crystal	space group	case	method	remark	formation energy per atom [eV atom⁻¹]	measured
InC$_{4}$O$_{2}$F$_{2}$	P$\bar{1}$	-	r2SCAN+rVV10	doubtful: it includes the strain energy of another functional's geometry	-0.87	-
CuAg$_{8}$	C2/m	-	PBEsol	-	0.03	-
InAlZr$_{4}$	Cm	-	PET-OMat-S (machine-learned potential)	-	-0.31	-
Pd$_{5}$TiSi	P4/mmm	-	r2SCAN	-	-0.70	-
Sn$_{2}$HfS$_{4}$Se$_{2}$	P$\bar{3}$m1	-	r2SCAN+D3(BJ)	-	-0.96	-
SnFeNbLi	F$\bar{4}$3m	-	PET-OMat-S (machine-learned potential)	-	-0.21	-
LaCa$_{3}$NP$_{2}$	Immm	-	r2SCAN	-	-1.36	-
In6AsS4	Cmcm	-	PBEsol	-	-0.32	-
Zr2Ti2W3N7	R3m	-	r2SCAN	-	-1.02	-
YSCl	Pmmn	-	r2SCAN+D3(BJ)	-	-2.59	-
Co$_{5}$MnSb	P4/mmm	-	HSE06	doubtful: it includes the strain energy of another functional's geometry	0.24	-
Co$_{2}$La$_{2}$Ge	R$\bar{3}$m	-	MACE-MPA-0 (machine-learned potential)	-	-0.34	-
Bi$_{5}$As$_{4}$Te	Immm	-	r2SCAN	-	0.01	-
HgZnSi$_{2}$P$_{4}$	I$\bar{4}$	-	PBEsol	-	-0.21	-
AuNb$_{6}$V	Amm2	-	PET-MAD-S 1.6 (machine-learned potential)	-	-0.04	-
YSc2S3	P-3m1	-	MACE-MPA-0 (machine-learned potential)	-	-1.91	-
C2H6Zn	P21/c	-	r2SCAN+SOC	doubtful: it includes the strain energy of another functional's geometry	-0.09	-
Sc2TeN	P4/mmm	-	PET-OMAD-S (machine-learned potential)	-	-0.72	-
Sr$_{2}$Sb$_{2}$O$_{7}$ (strontium pyroantimonate)	Cmcm	-	PBEsol	-	-2.10	-
RhRuSr$_{8}$O$_{12}$	R$\bar{3}$	-	MACE-MPA-0 (machine-learned potential)	-	-2.45	-
GaCdSc	P$\bar{6}$m2	-	HSE06	doubtful: it includes the strain energy of another functional's geometry	-0.41	-
orthorhombic ruthenium diboride	-	-	r2SCAN	-	-0.31	-
Tl$_{3}$AsSeS$_{2}$	Cm	-	optB88-vdW	-	-0.40	-
Al$_{3}$Ni$_{4}$La$_{2}$Si	P$\bar{4}$m2	-	PET-OMat-S (machine-learned potential)	-	-0.58	-
Pd2B	I4/mcm	-	r2SCAN	-	-0.09	-
Co$_{2}$Ni$_{3}$Mn	Amm2	-	PBEsol	-	0.03	-
OF2	P42/mnm	-	HSE06+D3(BJ)	doubtful: it includes the strain energy of another functional's geometry	0.93	-
Hf$_{2}$P$_{3}$	Cmcm	-	LDA	doubtful: it includes the strain energy of another functional's geometry	-0.93	-
In$_{7}$P$_{3}$As$_{3}$Sb	Imm2	-	MACE-MPA-0 (machine-learned potential)	-	-0.21	-
AlZnAgSc	F$\bar{4}$3m	-	mBEEF	-	-0.40	-
SnSe (stannous selenide)	Pm$\bar{3}$m	-	PBEsol	-	-0.24	SnSe (Pnma): formation enthalpy = -21.7 kcal/mol, or -0.471 eV/atom (298 K, hot-zone calorimetry)
AgAuS	P1	P1 order with 62% unlike pairs	optB88-vdW	doubtful: it includes the strain energy of another functional's geometry	-0.03	-